1. KScZr2O6 [Amm2]: r2SCAN formation energy from the elements -3.35 eV/atom
2. AlB3N2P2 [R3m]: PBE calculated direct band gap 1.050 eV
3. ZrSnSe4 (zirconium tin selenide), freestanding sheet, on the lattice of TiSnSe4: PBEsol electron work function 5.63 eV
4. intermetallic PtNi3 [Pmmm], +1.6% uniaxial strain along [010]: PBEsol total magnetic moment per atom 0.58 μ_B/atom [lab value: unstrained Ni0.75Pt0.25 (alloy): saturation moment per atom 0.44 μB]
5. BaCaTiO4 (barium calcium titanium oxide) [I4mm]: rigid-ion Morse (force field) average volume per atom 14.0 Å³/atom
6. alpha-Sr2VO4 [I4/mmm], -0.75% biaxial strain in the (110) plane: r2SCAN (110) out-of-plane strain 0.493 %
7. Ge5Sn3 [P3m1], -2.4% uniaxial strain along [0001]: PBE (remark: doubtful) strain energy per atom 5.409 meV atom⁻¹
8. SrNi2As2 (strontium nickel arsenide) [P4/nmm]: PBE formation energy from the elements -0.63 eV/atom
9. Sn5Ge3Si4 [P3m1]: GFN1-xTB (tight binding) (remark: without LO-TO splitting) highest optical phonon frequency at Γ 489 cm-1
10. intermetallic PrY7MnIn3 [P63mc]: PBE lattice parameter a 10.51 Å, cell parameter along the c axis 7.088 Å
11. KTiHf2O6 (potassium titanium hafnium oxide) [C2/m]: PBE avg. NN distance at the Ti site (6 neighbors) 2.079 Å
12. InAlP2 (indium aluminum phosphide) [P-4m2], -1% uniaxial strain along [001]: GLLB-SC calculated Eg 2.75 eV [lab value: Al0.5In0.5P (alloy, F-43m): smallest direct gap 2.61 eV (film, 6e+17 carriers per cm³, p-type cladding layer in laser structure, photoreflectance)]
13. Ge2SnS2Te [Imm2]: AM05 formation energy from the elements -0.23 eV/atom
14. Cu2Te (copper telluride) [F-43m]: PET-MAD-S 1.6 (machine-learned potential) average volume per atom 18.2 Å³/atom
15. intermetallic SrPtZn [Ima2], +1.6% biaxial strain in the (001) plane: PBE average volume per atom 23.1 Å³/atom
16. HfZr3Se8 (hafnium zirconium selenide) [I-42m]: r2SCAN conduction-band effective mass 0.27 m_e
17. TiGe (titanium germanide) [F-43m]: PET-OMAD-S (machine-learned potential) formation energy from the elements 0.47 eV/atom
18. SnPbGeSi3N8 [Pm], -1% biaxial strain in the (001) plane: PBE (remark: doubtful) hole eff. mass (directional harmonic avg.) 1.623 m_e
19. SnGe2S3 [Cm]: PBEsol (remark: doubtful: the gap is so narrow that the bands may be crossed or inverted) calculated Eg 0.14 eV
20. Hf4C3N [R-3m], -1.2% biaxial strain in the (11-20) plane: PBE calculated Eg 0.00 eV
21. intermetallic NaZn2Al2 [I4/mmm]: LDA formation energy from the elements 0.08 eV/atom
22. InGaSSe, freestanding sheet, +1.5% biaxial strain in its plane: HSE06@PBE electron affinity 4.33 eV
23. BaPtP (barium platinum phosphide) [P213], +1.5% uniaxial strain along [111]: PET-OMAD-S (machine-learned potential) average volume per atom 23.1 Å³/atom
24. TiNbN2 [P4/mmm], -0.75% biaxial strain in the (001) plane: PBE (001) out-of-plane strain 0.387 %